First-principles data

- a-In-Ga-Zn-O (In:Ga:Zn = 2:3:1) containing an H_i defect, 174-atom sample no. 1: HISS + transition-state theory with r2SCAN prefactors (remark: a learned potential made the glass; the activation energy is too high, to judge by measurements) log10 of the Arrhenius prefactor of the diffusivity in cm²/s for charge +1 between 100 and 400 °C -1.0
- P63mc AlN containing 1.3×10²¹ cm⁻³ of O_N substitutional defects (2.78% of N sites), periodic array of neutral dopants, at the undoped r2SCAN lattice, no spin-orbit coupling: TASK on r2SCAN geometries (remark: not checked against measurements) EF relative to the CB edge (undoped host, rigid bands, equal number of added electrons) 0.830 eV, electronic density of states at EF from the undoped band structure, rigidly filled with the same number of conduction electrons 8.9e+21 per eV per cm³
- β-Si3N4, C–C complex (CN–CN), in its lowest form at each charge: DD-r2SCAN (remark: the pair may not be bound; not checked against measurements) min eig(Pij), elastic dipole tensor, q = -2, EF − E_VBM = 0 (positive for expansion) 1.7 eV, P2 (principal elastic dipole components ordered P1 ≤ P2 ≤ P3, positive = expansive), q = -2, EF = E_VBM 18.1 eV, maximum eigenvalue of the elastic dipole tensor Pij for q = -2 and EF = E_VBM (positive = expansive) 19.1 eV
- TaTiN2 [I4_1/amd], interstitial Cd (Cd(i)) diffusion, an ordered alloy: PBEsol on r2SCAN geometries (remark: not checked against measurements) Em along [100] 1.11 eV, migration energy for three-dimensional diffusion 1.40 eV, highest saddle-point energy along the Cd diffusion path relative to bulk Cd 13.71 eV, energy cost of the true interstitial over the most stable form, where it replaces a host atom on its site 0.13 eV, activation energy for migration as a true interstitial, with no stop on a host atom's site 1.27 eV
- a-In-Ga-Zn-O (In:Ga:Zn = 3:1:2) containing an H_i defect, 168-atom sample no. 3, Fermi level at the conduction band minimum, against ½H2: HISS (remark: a learned potential made the glass; the activation energy is too high, to judge by measurements; corrected for the glass's own relaxation) ΔEf(min) + ΔEm(long-range) for charge state +1 0.45 eV
- SiO2 on Si3N4, O atom (bonded to 3 Si at 1.74 to 1.96 Å; 4.2 Å from the defect's centre; 1.8 Å into the amorphous SiO2 from the interface) at an O vacancy (charge +2; 5.1 Å into the amorphous SiO2 from the interface) in a stack: hybrid DFT (HSE06) (remark: one small model of the interface) IAO-derived net atomic charge q(O) in the ground state -0.84 e
- cubic diamond (C), Be–Sn complex (BeC–SnC), charge -1, spin 1/2, about C3v symmetry, nucleus: C with 4 C at 1.54 Å, 3.95 Å from the atom with the most spin: hybrid DFT (HSE06) smallest-magnitude principal value of the ¹³C hyperfine tensor 11.9 MHz, intermediate-magnitude principal value of the ¹³C hyperfine tensor 11.9 MHz, ¹³C hyperfine tensor eigenvalue with the largest absolute value 12.5 MHz, core contribution to A_iso(¹³C) 0.25 MHz
- HfO2/Si(001), O atom (bonded to 3 Hf at 2.02 to 2.08 Å; 2.7 Å from the defect's centre; 3.5 Å into the amorphous HfO2 from the interface) at an O vacancy (charge +2; 5.3 Å into the amorphous HfO2 from the interface) in a stack: HSE06 ΔSCF (remark: atoms' shifts narrowly missed their lab check; one small model of the interface; includes a wider rearrangement of the stack; atoms move off their sites; the defect has rebonded away from its first site; not converged with the cell's size) defect-induced shift in the O 1s binding energy of the same atom 0.84 eV
- In-Zn-O in the amorphous phase (In:Zn at. ratio 1:2), O atom (bonded to 2 In and 2 Zn; 3.61 Å from the defect) at an O vacancy (charge 0; the missing O was bonded to 2 In and 2 Zn; nearest metals Zn at 1.7 Å, In at 2.1 Å, In at 2.1 Å, Zn at 2.7 Å and Zn at 3.3 Å): DFT (r2SCAN) (remark: not checked against measurements; a learned potential made the glass; it may ionize in a larger cell; with the core hole its sign may differ) O 1s binding energy shift without final-state effects, relative to the O average in the defect-free film -0.08 eV, initial-state ΔBE(O 1s) vs. the same atom without the defect -0.08 eV
- Ge, C in an interstitial position (C(i)), at the measured lattice, charge +1, spin 1/2, about C2v symmetry, nucleus: Ge with 4 Ge at 2.43 to 2.45 Å, 7.04 Å from the atom with the most spin, mean of 4 alike: PBEsol on HSE06 geometries Voronoi spin population of the atom 0.005 electrons
- uncovered (111) face of iridium, Cl atom (in Cl3W; bonded to W) of the adsorbed product of the step WCl4* → WCl3* + Cl* (earlier: WCl5 dissociates at its bond to Cl), coverage 0.98 per nm²: r2SCAN on r2SCAN+rVV10 geometries (remark: the product may have lower forms; a charge-transfer final state, so the main line may lie higher) Q_Bader of Cl (final state, incl. core-hole charge) 0.03 e, increase in the adsorbate's Bader electron population with the core hole (an overestimate of the charge transfer) 0.90
- CH3CHCHC* → CH2CHCHC* + H* on η2-CuAl(001) (Al/Cu-terminated, axis convention b < c < a): harmonic transition-state theory on optB88-vdW//rev-vdW-DF2 (remark: the same calculation in rev-vdW-DF2 missed its lab check on barriers) lg(k_fwd/s⁻¹) at 200 °C 3.5, lg(k_fwd/s⁻¹) at 300 °C 5.2, lg(k_fwd/s⁻¹) at 400 °C 6.3, log10 of the reverse rate constant in s⁻¹ at 300 °C, per site at unit coverages 3.4
- amorphous oxide with a metal composition of In:Ga:Zn = 1:3:2, O atom (bonded to 3 Ga; 2.24 Å from the defect) at interstitial H (charge -1; as a hydroxyl; nearest metals Zn at 2.7 Å, Ga at 2.7 Å, Ga at 2.9 Å, In at 2.9 Å and Ga at 3.2 Å): LAK on r2SCAN geometries (remark: such values missed their lab check; a learned potential made the glass; metals trap two of the electrons, and in HSE06 such forms are almost never as stable as charge +1) ¹⁷O quadrupole coupling constant (C_Q) -4.66 MHz
- bilayer of MoSiGeN4 (N-Si-N-Mo-N-Ge-N from the bottom) on WSi2N4 in AbBcBbA AcCbCcA stacking, sites lettered from the bottom, anions in capitals, strained to a common lattice: r2SCAN+rVV10 (remark: not checked against measurements) ΔE vs. AbBcBbA BaAcAaB stacking 86.33 meV per unit cell, d_int (distance between the layers' facing atomic planes) 3.486 Å, dipole potential step (upper vacuum relative to lower vacuum) -578.0 mV
- HfO2 [Pca21], interstitial O next to interstitial O, charge -1, spin 1/2, about C1 symmetry, nucleus: O with 3 Hf at 2.04 to 2.17 Å, 2.51 Å from the atom with the most spin: DD-PBE0 on HSE06 geometries (remark: this charge is never the stable one; the electron may be partly the host's own) ¹⁷O hyperfine coupling (Axx + Ayy + Azz)/3 -6.50 MHz, anisotropic part b of the ¹⁷O hyperfine interaction (A∥ = a_iso + 2b) -5.79 MHz, ¹⁷O NQCC 1.83 MHz, Voronoi spin population of the atom 0.032 electrons
- unpassivated Cu(111) surface, reaction CCTBA → CO* + C11H10Co2O5* (dissociative adsorption), 0.88 nm² cell: r2SCAN+rVV10 (remark: not checked against measurements) energy change on going from the separated reactants to the product -2.49 eV
- 4H-SiC, Cl–Si complex (ClC–SiC), 4H polytype, charge +2, spin 1/2, on the hexagonal site of C and the quasi-cubic site of C, about Cs symmetry, nucleus: Si with 4 Si at 2.13 to 2.17 Å, part of the defect, 3.41 Å from the atom with the most spin: r2SCAN on HSE06 geometries Voronoi spin population of the atom 0.000 electrons
- bare Mo(110), C atom (bonded to H, 2 C and Co, and to Mo of the surface; one of 2 alike) of intact adsorbed CoCp2, coverage 0.89 per nm²: PBEsol ΔSCF on r2SCAN+rVV10 geometries (remark: its lab check passed, but had no case like this; partly dissociated, with a bond stretched by over 18%) C 1s core-level binding energy (CLBE, Fermi-level reference, aligned to one measured peak) 284.41 eV
- Ga-Zn-O in the amorphous phase (Ga:Zn at. ratio 1:2), O atom (bonded to 2 Ga and 1 Zn; 3.84 Å from the defect) at interstitial H (charge -1; as a hydroxyl; nearest metals Ga at 2.3 Å, Zn at 2.4 Å, Zn at 2.6 Å, Zn at 2.7 Å and Zn at 3.0 Å): HSE06 on r2SCAN geometries (remark: such values missed their lab check; a learned potential made the glass; metals trap two of the electrons, and in HSE06 such forms are almost never as stable as charge +1; includes a lasting rearrangement of the glass) ¹⁷O quadrupole coupling constant (C_Q) 4.95 MHz
- clean GaAs(110) surface after uptake of 0.7 O atoms/nm², removal of one surface atom as Ga(g), 1.35 nm² cell: r2SCAN+rVV10 (remark: not checked against measurements; a rebuilt layer, which a real surface needn't reach; an upper bound) energy cost of removal at the easiest site found, with any ligands abstracted from the surface 5.05 eV
- N on O's site near the interface of amorphous Al2O3 on amorphous InGa3Zn2O8, 6.3 Å into the amorphous InGa3Zn2O8 from interface 1: DFT (r2SCAN) (remark: one site in one model; a metastable level in HSE06; the glass itself may hold the carrier; the same calculation in HSE06 missed its lab check) (+1/0) charge transition level above the VBM of amorphous InGa3Zn2O8 1.13 eV, (0/-1) charge transition level above the VBM of amorphous InGa3Zn2O8 1.31 eV
- TaN [P-62m], vacancy-mediated migration of Ca, on Ta's site, paired with a vacancy of Ta, rich limits set by the pure elements or spontaneous vacancies, ignoring other compounds: RPBE on r2SCAN geometries (remark: the same calculation in r2SCAN missed its lab check; may not be converged with the cell's size; diffusion in real samples may be far faster) Ta-rich activation energy for diffusion via equilibrium vacancies 6.10 eV, N-rich activation energy for diffusion via equilibrium vacancies 4.13 eV
- Si-rich a-SiN:H (13% H) containing one added Ir atom, mean over cells' lowest sites: DD-PBE0 on r2SCAN geometries (remark: not checked against measurements; the glass is a bond-switching model; an electronic state is unsure) charge-state transition level (+/0) referenced to the VBM 1.61 eV, charge-state transition level (0/−) referenced to the VBM 1.78 eV
- NbN [P-6m2], interstitial Ti (Ti(i)) diffusion: DFT (r2SCAN) Bader charge on Ti in the most stable configuration 1.22 e, magnetic moment of Ti in the lowest-energy state 0 Bohr magnetons, relaxation volume in the lowest-energy state 26.0 Å^3, closest Ti-N contact in the lowest-energy structure 1.91 Å, closest Ti-Nb contact in the lowest-energy structure 2.24 Å
- beta-Ga2O3 [C2/m], vanadium replacing Ga, charge +1, spin 1/2, on the Ga site with 6 O at a mean 2.00 Å, about Cs symmetry, nucleus: V with 6 O at 1.87 to 2.07 Å, part of the defect and with the most spin: PBEsol on HSE06 geometries (remark: not checked against measurements) ⁵¹V quadrupolar coupling constant -6.20 MHz
- adsorbed Al(Me-amd)(C2H5) on RuAl(110) with Al/Ru termination, Me-amd: N,N'-dimethylacetamidinate: rev-vdW-DF2 sum of net atomic Bader charges over the adsorbate 0.58 e, Δφ on adsorption at 1.01 nm² per adsorbate -1.15 eV, highest harmonic vibrational frequency of the adsorbate 3049 1/cm
- fluorinated bixbyite In2O3(111), with 3.4 F per nm², ligand transfer F* + Al(CH3)3 → CH3* + AlF(CH3)2, which hands CH3 to a top In atom (originally bonded to 3 O and 3 F; already with 2 CH3 in place of as many F; already 2.7 Å from its original site), 1.78 nm² cell: HSE06-D3(BJ)//r2SCAN+rVV10 (remark: r2SCAN+rVV10 missed its lab check on barriers; a higher saddle may lie on the way; other bonds change too) ETS − E_products(ads) 2.42 eV
- HF/H3O⁺ cleavage of the Si-O bond in Si(C6H5)(OH)2-OSiH3, a cluster model of a low-k film or silane monolayer, in aqueous solution, 3 further explicit waters, etchant at 1 mol/L, its parts already together, associative path: PBE0-D3(BJ)/SMD//B3LYP-D4 (remark: this method missed its lab check; in ωB97M-V/SMD it lies below a neighboring minimum, so is no barrier from that side) Gibbs free energy of the fourth transition state (Si-O bond cleavage) relative to the separated reactants at 25 °C 42.0 kJ/mol
- aqueous cleavage of the Sn-O bond of Sn(CH3)(OH)2-OSn(OH)2CH3 (a cluster model of a tin-oxo resist) by HF with H3O⁺, 3 further explicit waters, etchant at 1 mol/L, its parts already together, a path on which the metal first binds the new group: LC-ωPBE-D3(BJ)/SMD//B3LYP-D4 (remark: this method missed its lab check; the change with temperature is unreliable; the metal has fewer neighbors than in many solids, so may react far more easily than its film; the metal may hold too few waters; ωB97M-V's barriers on metals are below measured ones; forms with a further bridge, which can be much lower, were left out) lg(k/s⁻¹) per bond from Eyring theory at 80 °C and c(preassociated etchant) = 1 mol/L 7.5
- TiN [Fm-3m], (331) slab, unreconstructed, vicinal to Ti-ended (111), second lowest-energy edge termination in PBEsol at midway chemical potentials, whose least coordinated atom is Ti with 2 neighbours, with 0.33 fewer N atoms per period than the crystal and its terraces would have: RPBE on rescaled PBEsol geometries (remark: not checked against measurements) vacuum work function 3.6 eV; vs lab value: TiN (Fm-3m): work function 3.9 eV (device electrode)
- Ni3Si [Pm-3m], Zr migration by the vacancy mechanism, on Ni's site, paired with a vacancy of Ni: DFT (r2SCAN) net Bader charge of the Zr atom in the transition state 1.52 e, μ(Zr) at the transition state 0 Bohr magnetons, relaxation volume at the saddle point 12.0 Å^3, d_min(Zr-Ni) at the TS 2.50 Å, d_min(Zr-Si) at the TS 2.63 Å
- gaseous Mg2(C9H20NSi)4 (C9H20NSi has SMILES C[Si](C)(C)[N-]C1CCCCC1), from the crystal with space group P-1, 1 formula unit per primitive cell: rev-vdW-DF2 magnitude of the molecular dipole 0.92 D, lowest harmonic vibrational wavenumber 13 1/cm, average magnesium–nitrogen bond length 2.069 Å, mean bridged Mg···Mg interatomic distance 2.887 Å